## AlNiSb (F-43m, cubic)
PET-OMat-S (machine-learned potential) results
lowest zone-center optical phonon frequency (negative if imaginary): 194.2 cm-1

## K3ScCl6 (R-3)
hybrid DFT (HSE06) results
lowest zone-center optical phonon frequency (negative if imaginary): 54.02 cm-1

## ordered BaSe0.8Te0.2 (I4/m, tetragonal), fixed Sr5Se4Te cell
DFT (PBEsol) results
lowest zone-center optical phonon frequency (negative if imaginary): 42.96 cm-1

## ordered Al0.5Ga0.5S (Cm, monoclinic)
PET-OMat-S+D3(BJ) (machine-learned potential) results
lowest zone-center optical phonon frequency (negative if imaginary): 65.82 cm-1

## In2Ga2PAs3 (P3m1)
DFT (r2SCAN) results
lowest zone-center optical phonon frequency (negative if imaginary): 40.31 cm-1
lattice thermal conductivity at room temperature, averaged over x, y and z: 17.60 W/m·K
κL perpendicular to c at room temperature: 18.79 W/m·K
lattice thermal conductivity κL along c at room temperature: 15.23 W/m·K
average lattice thermal conductivity of the isotopically pure crystal at room temperature: 17.73 W/m·K

## Mg2RbCsP2 (P4mm, tetragonal)
PET-MAD-S 1.6 (machine-learned potential) results
lowest zone-center optical phonon frequency (negative if imaginary): 66.08 cm-1
lattice thermal conductivity at room temperature, averaged over x, y and z: 3.028 W/m·K
κL perpendicular to c at room temperature: 4.149 W/m·K
lattice thermal conductivity κL along c at room temperature: 0.786 W/m·K
average lattice thermal conductivity of the isotopically pure crystal at room temperature: 3.064 W/m·K

## Au3RhHf2 (P4mm, tetragonal), +1% [110] uniaxial strain
DFT (r2SCAN) results
lowest zone-center optical phonon frequency (negative if imaginary): 64.90 cm-1

## ordered Ta0.5Nb0.5Mo3 (P4/mmm, tetragonal), under biaxial strain of +2% in the (100) plane, other dimensions fixed
DFT (r2SCAN) results
lowest zone-center optical phonon frequency (negative if imaginary): 118.6 cm-1

## LiSbF6 (Fm-3m, cubic)
DFT (PBEsol) results
lowest zone-center optical phonon frequency (negative if imaginary): -40.55 cm-1
⟨ε∞⟩: 1.931
direction-averaged n(0): 1.389
birefringence Δn (ne − no): 0.000

## Au2InSb (Pm, monoclinic), -0.75% [010] uniaxial strain
MACE-MPA-0 (machine-learned potential) results
lowest zone-center optical phonon frequency (negative if imaginary): 31.81 cm-1

## Cd2MgSeSTe (Cm, monoclinic)
PET-OMat-S+D3(BJ) (machine-learned potential) results
lowest zone-center optical phonon frequency (negative if imaginary): 39.40 cm-1

## BaCaS2 (R-3m)
PET-MAD-S 1.6 (machine-learned potential) results
lowest zone-center optical phonon frequency (negative if imaginary): 108.3 cm-1

## AlCo2Ga (Fm-3m)
PET-OMat-S (machine-learned potential) results
lowest zone-center optical phonon frequency (negative if imaginary): 217.4 cm-1

## ZnHg2SeTe2 (Cm, monoclinic)
DFT (r2SCAN) results
lowest zone-center optical phonon frequency (negative if imaginary): 21.08 cm-1
lattice thermal conductivity at room temperature, averaged over x, y and z: 0.935 W/m·K
average lattice thermal conductivity of the isotopically pure crystal at room temperature: 0.936 W/m·K

## Ra2NaO6Br (Fm-3m, cubic)
hybrid DFT (HSE06) results
lowest zone-center optical phonon frequency (negative if imaginary): 90.95 cm-1

## CdCN2 (R-3m)
r2SCAN+D3(BJ)-ATM results
lowest zone-center optical phonon frequency (negative if imaginary): 199.4 cm-1
⟨ε∞⟩: 4.150
direction-averaged n(0): 2.037
birefringence Δn (ne − no): 0.651

## L12 Pt3Mn (Pm-3m, cubic)
DFT (PBEsol) results
lowest zone-center optical phonon frequency (negative if imaginary): 125.0 cm-1

## AgNaF6 (R-3m, rhombohedral), under an applied pressure of 1.5 GPa
DFT (r2SCAN) results
lowest zone-center optical phonon frequency (negative if imaginary): -69.66 cm-1
⟨ε∞⟩: 3.554
direction-averaged n(0): 1.885

## CdHg4S4Se (R3m)
PET-OMAD-S (machine-learned potential) results
lowest zone-center optical phonon frequency (negative if imaginary): 17.54 cm-1

## TiCaN2 (I-42d, tetragonal)
DFT (PBEsol) results
lowest zone-center optical phonon frequency (negative if imaginary): 156.2 cm-1
⟨ε∞⟩: 7.052
direction-averaged n(0): 2.655
birefringence Δn (ne − no): -0.071

## AlIn2NP2 (I-4m2, tetragonal)
PET-OMAD-S (machine-learned potential) results
lowest zone-center optical phonon frequency (negative if imaginary): 89.70 cm-1

## CaHN (Pnma)
DFT (r2SCAN) results
lowest zone-center optical phonon frequency (negative if imaginary): 138.2 cm-1
⟨ε∞⟩: 4.345
direction-averaged n(0): 2.084

## 2H-WS2, sheared by +1.12% between the [11-20] and [0001] axes
rev-vdW-DF2 results
lowest zone-center optical phonon frequency (negative if imaginary): 22.44 cm-1

## InAl4Sb5 (I-4)
MACE-MPA-0 (machine-learned potential) results
lowest zone-center optical phonon frequency (negative if imaginary): 66.14 cm-1

## BeZn4Te5 (R3m)
PET-OMAD-S (machine-learned potential) results
lowest zone-center optical phonon frequency (negative if imaginary): 30.33 cm-1
lattice thermal conductivity at room temperature, averaged over x, y and z: 15.54 W/m·K
κL perpendicular to c at room temperature: 16.44 W/m·K
average lattice thermal conductivity of the isotopically pure crystal at room temperature: 16.17 W/m·K

## MoHf2 (Cmcm, orthorhombic)
DFT (PBEsol) results
lowest zone-center optical phonon frequency (negative if imaginary): 71.07 cm-1

## WTiCdO6 (P312, trigonal)
B3LYP results
lowest zone-center optical phonon frequency (negative if imaginary): -123.8 cm-1

## PdSrAs (P63/mmc, hexagonal)
PET-OMAD-S (machine-learned potential) results
lowest zone-center optical phonon frequency (negative if imaginary): 61.26 cm-1

## Ir2MoTi3 (Cmmm, orthorhombic), (001) plane strained biaxially by -0.5%
hybrid DFT (HSE06) results
lowest zone-center optical phonon frequency (negative if imaginary): 117.6 cm-1

## Ga2AlNP2 (I-4m2)
DFT (PBEsol) results
lowest zone-center optical phonon frequency (negative if imaginary): 107.1 cm-1

## Hg3CdMgS5 (R3m, rhombohedral), (10-10) plane strained biaxially by -4.5%
PET-MAD-S 1.6 (machine-learned potential) results
lowest zone-center optical phonon frequency (negative if imaginary): 13.13 cm-1

## TiO2-II, -1.2% [010] uniaxial strain
DFT (PBEsol) results
lowest zone-center optical phonon frequency (negative if imaginary): 145.1 cm-1
⟨ε∞⟩: 7.476
direction-averaged n(0): 2.734
expt.: unstrained TiO2 (anatase, I41/amd): refractive index 2.5 (visible light, approximate average value); unstrained TiO2 (rutile, P42/mnm): electronic permittivity 7.37 (weighted mean over directions)